{"formula": "fcc Au (111)/zinc-blende AlSb (111)A interface, lattice match 2", "xc": "r²SCAN+rVV10 with HSE06 band edges", "remark": "this method failed a lab check: a barrier's change between two metals on one substrate", "n-type Schottky barrier [eV]": 0.949, "p-type Schottky barrier [eV]": 0.605, "expt.": "Au on AlSb: Schottky barrier for electrons 1.03 eV (300 K, n-type, chemically etched surface, I-V), Schottky barrier for holes 0.55 eV (300 K, vacuum cleaved, photoresponse)"}
{"formula": "rock salt-type LiF (110)/Cd (0001) interface", "xc": "r²SCAN+rVV10 with HSE06 band edges", "n-type Schottky barrier [eV]": 5.62}
{"formula": "P63/mmc Co(0001) on Fm-3m MgO(100)", "xc": "r²SCAN+rVV10 with HSE06 band edges", "remark": "this method failed a lab check: a barrier's change between two metals on one substrate", "n-type Schottky barrier [eV]": 3.56, "p-type Schottky barrier [eV]": 3.13}
{"formula": "tetragonal TaAs (101)/zircon-type YVO4 (100) interface", "xc": "r²SCAN+rVV10 with HSE06 band edges", "remark": "this method failed a lab check: a barrier's change between two metals on one substrate", "n-type Schottky barrier [eV]": 0.370, "p-type Schottky barrier [eV]": 4.08}
{"formula": "bcc Cs (110)/cubic AlP (110) interface", "xc": "r²SCAN+rVV10 with HSE06 band edges", "remark": "this method failed a lab check: a barrier's change between two metals on one substrate", "n-type Schottky barrier [eV]": 0.350, "p-type Schottky barrier [eV]": 1.91}
{"formula": "cubic La (100)/rhombohedral Al2O3 (11-23) interface", "xc": "r²SCAN+rVV10 with HSE06 band edges", "remark": "this method failed a lab check: a barrier's change between two metals on one substrate", "n-type Schottky barrier [eV]": 3.33, "p-type Schottky barrier [eV]": 4.86}
{"formula": "orthorhombic Ru4Si3 (001)/α-GaGeTe (0001) interface", "xc": "r²SCAN+rVV10 with HSE06 band edges", "remark": "this method failed a lab check: a barrier's change between two metals on one substrate", "n-type Schottky barrier [eV]": 0.355, "p-type Schottky barrier [eV]": 0.449}
{"formula": "hexagonal Co (10-11)/orthorhombic Ca2Si (100) interface", "xc": "r²SCAN+rVV10 with HSE06 band edges", "remark": "this method failed a lab check: a barrier's change between two metals on one substrate", "n-type Schottky barrier [eV]": -0.0100, "p-type Schottky barrier [eV]": 0.686}